Calculated properties

With r2SCAN+rVV10, we obtain for the reaction Hf-O + CH3OH → Hf-OCH3 + H-O of one molecule with one Hf-O bond in amorphous HfO2 (at one 2.2 Å bond picked as typical, with the attacked Hf bonded to 8 O, and the leaving O to 3 Hf at angles of 103° and 144° to the bond, with the molecule beside it, before it reacts) (remark: a learned potential made the glass; other bonds change too) a net Bader charge of the hafnium atom under attack of 2.68 e, a QTAIM charge of the leaving O atom of -1.31 e, an atoms-in-molecules (AIM) net charge of the molecule's oxygen of -1.25 e and a net atomic charge of the transferred H from Bader analysis of 0.65 e. With r2SCAN+rVV10, we obtain for the reaction Hf-O + HCl → Hf-Cl + H-O of one molecule with one Hf-O bond in amorphous HfSiO₄ network (at one 2.16 Å bond picked as typical, with the attacked Hf bonded to 7 O, and the leaving O to 1 Si and 2 Hf at angles of 91° and 137° to the bond, before the molecule comes) (remark: a learned potential made the glass) a net Bader charge of the hafnium atom under attack of 2.63 e and a QTAIM charge of the leaving O atom of -1.49 e. Calculations on the reaction Hf-O + HF → Hf-F + H-O of one molecule with one Hf-O bond in amorphous HfAl2O5 (at one 2.12 Å bond picked for a low transition state, with the attacked Hf bonded to 6 O, and the leaving O to 2 Al and 1 Hf at angles of 100° and 106° to the bond, before the molecule comes) with r2SCAN+rVV10 (remark: a learned potential made the glass) yield a net Bader charge of the hafnium atom under attack of 2.61 e and a QTAIM charge of the leaving O atom of -1.55 e. With r2SCAN+rVV10, we obtain for the reaction Hf-O + HF → Hf-F + H-O of one molecule with one Hf-O bond in amorphous Hf₂Si₂O₅N₂ network (at one 1.89 Å bond picked as typical, with the attacked Hf bonded to 3 O and 2 N, and the leaving O to 1 Si and 1 Hf at an angle of 157° to the bond, in the product) (remark: a learned potential made the glass; the attacked bond doesn't fully break) a net Bader charge of the hafnium atom under attack of 2.57 e, a QTAIM charge of the leaving O atom of -1.44 e, an atoms-in-molecules (AIM) net charge of the molecule's fluorine of -0.75 e and a net atomic charge of the transferred H from Bader analysis of 0.68 e.